[PBEsol on HSE06 geometries] SiO2 on 4H-SiC(11-20), C vacancy (charge 0; 2.2 Å into the 4H-SiC from the interface; nearest its centre are O at 0.4 Å, Si at 1.9 Å and Si at 1.9 Å) in a stack (remark: atoms' shifts narrowly missed their lab check; one small model of the interface; atoms move off their sites): defect-induced C 1s BE shift without final-state effects (mean of 2 atoms 3.0 Å from the defect center) = 0.20 eV, defect-induced initial-state Si 2p CLS of a single atom at 3.0 Å from the centre of the defect = -0.31 eV, defect-induced initial-state Si 2p CLS of a single atom at 3.1 Å from the centre of the defect = 0.37 eV, defect-induced chemical shift of the carbon 1s binding energy (initial state, one atom, 3rd highest value among 3 environments at 3.1 Å from the defect centre) = -0.23 eV, defect-induced C 1s core-level binding energy shift (initial-state approximation, single atom at 3.1 Å from the defect centre, 2nd highest in value of 3 groups there) = -0.03 eV, initial-state C 1s binding-energy shift caused by the defect (mean over 2 atoms 3.1 Å from the defect's centre, the highest in value of 3 sorts there) = 0.12 eV